DFT results

hybrid DFT (HSE06) gives Ir2FeMn (I-4m2, no. 119) a net magnetic moment μ of 1.69 μB/atom.

PET-OMat-S (machine-learned potential) gives TiRhCuGa (F-43m) a mean atomic volume of 14.1 Å3/atom.